Simulation summary

Y₂HfP₃ [I4/mmm, tetragonal] was studied in SevenNet-l3i5 (machine-learned potential), where its Voigt–Reuss–Hill shear modulus equals 49.87 GPa, its Young's modulus E in the Hill approximation equals 128.4 GPa, its C11 equals 157.9 GPa, its C12 equals 80.32 GPa, its C13 equals 53.72 GPa and its C33 equals 214.1 GPa.

Cu₂ZnBr₄ [I4̄2m, tetragonal] was studied in MACE-MPA-0 (machine-learned potential), where its Voigt–Reuss–Hill shear modulus equals 10.55 GPa, its Young's modulus E in the Hill approximation equals 26.64 GPa, its C11 equals 30.36 GPa, its C12 equals 11.49 GPa, its C13 equals 14.78 GPa and its C33 equals 25.48 GPa.